the gas-phase reaction HfH4 + NH3 → HfH3(NH2) + H2
functional: PBE0-D3(BJ)
remark: not checked against measurements; the reactants first form a complex; the barrier from the reactants' complex may be much higher
enthalpy of activation at 298 K (one step, relative to separated reactants): -33.4 kJ/mol
entropy of activation at 298 K and 1 bar (elementary step, from separated reactants): -120 J/(mol K)

Al2O3/In0.5Ga0.5As(001) stack (cation-terminated substrate), Al atom (bonded to 5 O at 1.87 to 1.97 Å; 4.5 Å into the amorphous Al2O3 from the interface) in a stack
functional: HSE06
remark: one small model of the interface; the alloy is an ordered stand-in
IAO-derived net atomic charge q(Al) in the ground state: 1.33 e

amorphous InGaZnO4 (cooled at 3 K/ps), O atom (of a hydroxyl; neighbours Ga at 2.03 Å (which has 5 O), In at 2.26 Å (6 O), Zn at 2.38 Å (5 O); H at 0.968 Å; 0.97 Å from the defect) at interstitial H (charge +1; as a hydroxyl; nearest metals Ga at 2.5 Å, Zn at 2.7 Å, Zn at 2.7 Å, In at 2.8 Å and Zn at 2.8 Å)
functional: r2SCAN ΔSCF
remark: a learned potential made the glass; without the cell's charged background, about 0.2 eV higher per unit of positive charge
O 1s chemical shift in binding energy, referenced to the average of all O sites in the defect-free film: 1.50 eV

zinc-blende GaAs, Ga vacancy, total magnetic moment 3 μB for q = 0 and 2 μB for q = -1
functional: HSE06
remark: the spin is unsure; such barriers missed their lab check, and real ones can be far lower
Marcus activation energy for electron capture by the defect in charge state 0: 0.90 eV
ΔEb for h⁺ capture (Marcus), initial charge state -1: 0.00 eV

W(110) (clean surface), bis(cyclopentadienyl)dihydridomolybdenum adsorbed on a full inhibitor layer of aniline (bound by aniline → C6H6N* + ½ H2; 2.0 per nm²), slab cell with a surface area of 1.48 nm²
functional: rev-vdW-DF2//r2SCAN+rVV10
remark: not checked against measurements
adsorption energy for molecular (undissociated) adsorption, negative if favorable: -1.09 eV

a-InGaZnO (In:Ga:Zn = 1:1:4), O atom (bonded to 1 In, 1 Ga and 2 Zn; 2.87 Å from the defect) at interstitial H (charge +1; as a hydroxyl; nearest metals Ga at 2.5 Å, Zn at 2.5 Å, Zn at 2.6 Å, Zn at 2.7 Å and In at 2.8 Å)
functional: r2SCAN
remark: not checked against measurements; a learned potential made the glass; without the cell's charged background, about 0.2 eV higher per unit of positive charge; with the core hole its sign may differ
initial-state contribution to the O 1s binding energy shift from the average over O atoms in the defect-free film: 0.06 eV
initial-state oxygen 1s core-electron binding energy minus that of the same atom without the defect: 0.02 eV

AlN(10-10), with one NH2 on each top Al and one H on each top N, F atom (in F5W; bonded to W) of the adsorbed product of the step N-H* + WF6 → N-WF5* + HF, coverage 1.08 per nm²
functional: HSE06 ΔSCF on r2SCAN+rVV10 geometries
remark: its lab check passed, but had no case like this; the product may have lower forms
EB(F 1s) (adsorbate-free surface E_vac = 0, calibrated to one experimental line): 687.25 eV

gas-phase reaction AlMe2Cl + NH3 → AlMeCl(NH2) + CH4
functional: ωB97M-V//PBE0-D3(BJ)
remark: not checked against measurements
ΔH_rxn at 298 K: -94.6 kJ/mol
reaction Gibbs free energy at 298 K and 1 bar: -89 kJ/mol
reaction Gibbs free energy at 500 K and 1 bar: -87 kJ/mol
reaction Gibbs free energy at 700 K and 1 bar: -85 kJ/mol

the reaction AlF* + H* → Al* + HF* on Mo(111)
functional: r2SCAN+rVV10//rev-vdW-DF2
remark: the same calculation in rev-vdW-DF2 missed its lab check
E_act vs. separately adsorbed reactants: 2.23 eV

non-crystalline In-Ga oxide of metal composition In:Ga = 1:1, H on metal at an O vacancy holding one H (charge +1)
functional: HSE06 on r2SCAN geometries
remark: such values missed their lab check, which had only other elements; a learned potential made the glass; some sites include a lasting rearrangement of the glass
²H quadrupole coupling e²qQ/h (C_Q), average magnitude over 12 sites: 0.068 MHz
smallest ²H NMR quadrupolar coupling magnitude C_Q in a set of 12 sites: 0.040 MHz
highest absolute value of C_Q(²H) across 12 sites: 0.084 MHz
1σ dispersion in the magnitude of C_Q (e²qQ/h) for ²H over 12 sites: 0.015 MHz
size of the quadrupole coupling C_Q of ²H (mean over the 3 sites where it's bonded to 2 In): 0.056 MHz
size of the quadrupole coupling C_Q of ²H (mean over the 7 sites where it's bonded to 1 In and 1 Ga): 0.075 MHz

tetragonal (P42/nmc) Hf0.5Zr0.5O2 co-doped with 3.12 at.% Mg and 3.12 at.% W (cation basis), 0 GPa, Hf15Zr15MgWO64 quasirandom supercell, single configuration
functional: LDA
remark: the same calculation in r2SCAN+rVV10 missed its lab check; the cell is held, and may deform if free; linear only in small fields; functionals disagree widely
mean strain-clamped static permittivity, electronic plus ionic: 49.7
minimum principal static dielectric constant (clamped, constant strain): 20.1
median principal value of the static relative permittivity tensor, constant strain: 60.6
ε_max^S (static, largest principal value): 68.3

FCC Ag grain boundary (Σ17, symmetric tilt, rotation axis [001], boundary plane (410))
functional: RPBE
remark: the same calculation in r2SCAN missed its lab check
specific grain boundary energy: 0.439 J m-2

gaseous GaH2(NCMe), name: (acetonitrile)dihydridogallium
functional: ωB97M-V//ωB97X-D3(BJ)
remark: not checked against measurements
IP_ad: 5.27 eV

gas-phase dissociation CF3OCF=CF2⁻ → CF3O + C2F3⁻, parent molecule: perfluoro(methyl vinyl ether)
functional: ωB97M-V//ωB97X-D3(BJ)
remark: not checked against measurements
dissociation energy at 0 K: 2.69 eV

HCl-induced splitting of In(OH)2(H2O)-SbH2 (InSb model cluster) at its In–Sb bond under aqueous conditions, explicit solvation by 3 extra waters, 1 molar etchant in preassociated form, bond from metal to entering group formed first
functional: LC-ωPBE-D3(BJ)/SMD//B3LYP-D4
remark: this method missed its lab check; the vibrations don't confirm a saddle; includes the metal's uptake of water; the metal may hold too few waters
G(TS3, In-Sb breaking) − ΣG(isolated reactants) at 25 °C: 0.1 kJ/mol

the gas-phase reaction SnMe3(acac) → SnMe3 + acac, acac: acetylacetonato
functional: PBE0-D3(BJ)
d_min(Sn-O) to the leaving ligand in the reactant: 2.101 Å
upper end of the range of Sn–O distances to the leaving ligand in the optimized reactant structure: 2.387 Å
cumulative Wiberg-Mayer bond order of the leaving ligand to the remaining fragment: 0.69
Bader charge of the leaving ligand in the reactant: -0.74 e
De to unrelaxed fragments: 389 kJ/mol

HBr adsorbed on hydroxylated monoclinic HfO2(001), with 7.6 bridging OH per nm², coverage 0.95 per nm², intact
functional: ωB97M-V//r2SCAN+rVV10
remark: not checked against measurements; at best metastable, as a reacted form is lower in r2SCAN+rVV10
adsorption energy, defined as E(adsorbate/surface) − E(surface) − E(free adsorbate): -0.36 eV

rutile-phase TiO2 containing 1 Pb in place of Ti and 1 vacant O site per 12 formula units, lowest-energy config. found, stress = 0, SG Pm, ideal rutile axes a ≤ b
functional: PBEsol on r2SCAN+rVV10 geometries
remark: not checked against measurements; the rutile cell is partly reconstructed; the rutile cell can't hold a distortion that may lower it
mean Born effective charge Z*aa of Ti: 5.70 e
site-averaged b-axis Born effective charge of titanium: 5.70 e
average Born effective charge of Ti along the c axis: 6.86 e
mean Born effective charge Z*aa of Pb: 3.93 e
site-averaged b-axis Born effective charge of lead: 3.93 e
average Born effective charge of Pb along the c axis: 3.11 e

the reaction SiH2Cl* → SiHCl* + H* on Si-terminated NbSi2(10-12)
functional: optB88-vdW//rev-vdW-DF2
remark: not checked against measurements
reaction energy for separately adsorbed reactants and products: -0.38 eV

aqueous cleavage of the Si-O bond of C8H24O4Si4 (SMILES C[Si]1(C)O[Si](C)(C)O[Si:1](C)(C)[O:2][Si](C)(C)O1, between its mapped atoms) by OH⁻, 3 additional explicit H₂O, etchant at 1 mol L⁻¹, associative reaction path
functional: ωB97M-V/SMD//B3LYP-D4
remark: this method missed its lab check
Gibbs energy of activation at 25 °C taken as the largest increase from the reactants or any preceding minimum: 83.0 kJ/mol
log10(k_Eyring/s⁻¹) per bond at 25 °C with 1 mol/L etchant: -1.8
dilute-limit log k at 25 °C (k = second-order Eyring rate constant per bond in M⁻¹ s⁻¹): -1.8

zinc-blende AlP in F-43m, H on P's site, neutral, H relaxed off the site, like an interstitial beside a vacancy
functional: r2SCAN
on-site spring constant k_min of hydrogen in the most compliant direction: 1.7 eV/Å²
intermediate principal value of the onsite force-constant tensor Φii of the hydrogen atom: 1.9 eV/Å²
on-site IFC of H (stiffest axis): 6.1 eV/Å²

gas-phase reaction AlCl2(NEtMe) → AlCl2 + NEtMe
functional: ωB97M-V//PBE0-D3(BJ)
remark: not checked against measurements
bond dissociation enthalpy, ΔH_298: 391.8 kJ/mol
reaction Gibbs free energy at 298 K and 1 bar: 336 kJ/mol
reaction Gibbs free energy at 500 K and 1 bar: 297 kJ/mol
reaction Gibbs free energy at 700 K and 1 bar: 260 kJ/mol

gaseous Mo(NtBu)Me2, name: (tert-butylimido)dimethylmolybdenum
functional: ωB97X-D3(BJ)
minimum stockholder (Hirshfeld) spin population summed over the atoms of one methyl ligand: 0.05
highest methyl ligand spin population (Hirshfeld): 0.06

non-crystalline In-Ga oxide of metal composition In:Ga = 1:5, Ga atom (neighbours O at 1.84, 1.88, 1.92 and 1.92 Å; nearest metal Ga at 2.99 Å; 1.81 Å from the defect) at an O vacancy (charge +1; the missing O was bonded to 3 Ga; nearest metals Ga at 1.8 Å, Ga at 1.8 Å, Ga at 2.1 Å, Ga at 3.6 Å and Ga at 3.7 Å)
functional: r2SCAN
remark: a learned potential made the glass; this form is never the stable one in HSE06
s-like net spin within the atom's PAW radius: 0.008 electrons
l = 1 projected spin population in the atom's PAW augmentation sphere: 0.008 electrons
d-orbital spin population in the atom's PAW sphere: 0.006 electrons